First-principles data

S replacing a dangling-bond N atom whose three back-bonds go to Ga, near the Si3N4/GaN interface on the polar faces of GaN, 1.1 Å from the Si3N4/N-face GaN(000-1) interface (interface 2), on the GaN side
functional: HSE06
remark: one site in one model; not checked against measurements
passivation reaction energy (negative if exothermic) exchanging atoms with orthorhombic S8 and N2 molecules (Fermi level at mid-gap of GaN): -1.90 eV